Simulation summary

Task: estimate the DFT-r2SCAN result for trigonal Zr2Nb2CN (P3m1) (at the lattice parameters of Ta2Nb2CN).
Answer: lowest optical phonon at the zone centre (negative if imaginary) 69.35 cm⁻¹

Q: What does DFT-r2SCAN give for tetragonal BaTi2Ir2 (I4/mmm)?
A: The formation energy is -0.62 eV/atom.

Task: estimate the DFT-HSE06 result for orthorhombic ordered Hg0.2Zn0.8S0.6Te0.4 (Imm2).
Answer: density 5.522 g/cm³, mean distance to the nearest neighbour 2.460 Å, lattice constant a 4.092 Å, lattice constant b 4.123 Å, lattice constant c 29.00 Å and mean distance from the Hg site to its 4 nearest neighbours 2.675 Å

Task: estimate the TASK result for tetragonal Lu2WO6 (I-42m).
Answer: mean electron effective mass 3.13 m_e